## A15 Nb3Te, relaxed using the r2SCAN functional
PBEsol + Boltzmann transport with a constant mean free path results
remark: the same calculation in r2SCAN missed its lab check
ordinary weak-field Hall coefficient at 295 K (negative if electron-like): -2.69 ×10⁻¹⁰ m³/C

## BaPb3-type yttrium trialuminide, relaxed using the r2SCAN functional
HSE06 + Boltzmann transport with a constant mean free path results
remark: the same calculation in r2SCAN missed its lab check; the mean Hall coefficient's sign depends on the scattering that is assumed
ordinary weak-field Hall coefficient at 295 K (negative if electron-like) (field along a): 3.37 ×10⁻¹⁰ m³/C
ordinary weak-field Hall coefficient at 295 K (negative if electron-like) (field along c): -5.85 ×10⁻¹⁰ m³/C
ordinary weak-field Hall coefficient at 295 K (negative if electron-like) (averaged over directions): 0.294 ×10⁻¹⁰ m³/C

## tetragonal Al2Zn2La (I4/mmm), relaxed using the r2SCAN functional
PBEsol + Boltzmann transport with a constant mean free path results
remark: the same calculation in r2SCAN missed its lab check; a component's sign depends on the scattering that is assumed
ordinary weak-field Hall coefficient at 295 K (negative if electron-like) (field along a): 8.13 ×10⁻¹⁰ m³/C
ordinary weak-field Hall coefficient at 295 K (negative if electron-like) (field along c): 1.92 ×10⁻¹⁰ m³/C
ordinary weak-field Hall coefficient at 295 K (negative if electron-like) (averaged over directions): 6.06 ×10⁻¹⁰ m³/C

## orthorhombic Ga5Zr3 (Cmcm), at the r2SCAN equilibrium geometry, lattice constants ordered b < a < c
HSE06 + Boltzmann transport with a constant relaxation time results
remark: the same calculation in r2SCAN missed its lab check on Hall coefficients for a constant mean free path
ordinary weak-field Hall coefficient at 295 K (negative if electron-like) (field along a): 6.70 ×10⁻¹⁰ m³/C
ordinary weak-field Hall coefficient at 295 K (negative if electron-like) (field along b): 4.06 ×10⁻¹⁰ m³/C
ordinary weak-field Hall coefficient at 295 K (negative if electron-like) (field along c): 4.15 ×10⁻¹⁰ m³/C
ordinary weak-field Hall coefficient at 295 K (negative if electron-like) (averaged over directions): 4.97 ×10⁻¹⁰ m³/C

## tetragonal Sn2Ni2La (I4/mmm), relaxed using the r2SCAN functional
PBEsol + Boltzmann transport with a constant relaxation time results
remark: the same calculation in r2SCAN missed its lab check on Hall coefficients for a constant mean free path
ordinary weak-field Hall coefficient at 295 K (negative if electron-like) (field along a): 2.69 ×10⁻¹⁰ m³/C
ordinary weak-field Hall coefficient at 295 K (negative if electron-like) (field along c): -0.939 ×10⁻¹⁰ m³/C
ordinary weak-field Hall coefficient at 295 K (negative if electron-like) (averaged over directions): 1.48 ×10⁻¹⁰ m³/C

## tetragonal MgLaSi2 (I4_1/amd), relaxed using the r2SCAN functional
HSE06 + Boltzmann transport with a constant relaxation time results
remark: the same calculation in r2SCAN missed its lab check on Hall coefficients for a constant mean free path; so anisotropic that a polycrystal's value can lie far from the mean
ordinary weak-field Hall coefficient at 295 K (negative if electron-like) (field along a): -4.11 ×10⁻¹⁰ m³/C
ordinary weak-field Hall coefficient at 295 K (negative if electron-like) (field along c): -5.13 ×10⁻¹⁰ m³/C
ordinary weak-field Hall coefficient at 295 K (negative if electron-like) (averaged over directions): -4.45 ×10⁻¹⁰ m³/C

## beta′-ZnAg (Pm-3m), relaxed using the r2SCAN functional
PBEsol + Boltzmann transport with a constant relaxation time results
remark: the same calculation in r2SCAN missed its lab check on Hall coefficients for a constant mean free path; the mean Hall coefficient's sign depends on the scattering that is assumed
ordinary weak-field Hall coefficient at 295 K (negative if electron-like): 0.034 ×10⁻¹⁰ m³/C

## MoPt (Pmma), r2SCAN structure, axes b < a < c
LAK + Boltzmann transport with a constant mean free path results
remark: the same calculation in r2SCAN missed its lab check; so anisotropic that a polycrystal's value can lie far from the mean
ordinary weak-field Hall coefficient at 295 K (negative if electron-like) (field along a): 2.32 ×10⁻¹⁰ m³/C
ordinary weak-field Hall coefficient at 295 K (negative if electron-like) (field along b): 2.65 ×10⁻¹⁰ m³/C
ordinary weak-field Hall coefficient at 295 K (negative if electron-like) (field along c): 0.623 ×10⁻¹⁰ m³/C
ordinary weak-field Hall coefficient at 295 K (negative if electron-like) (averaged over directions): 1.86 ×10⁻¹⁰ m³/C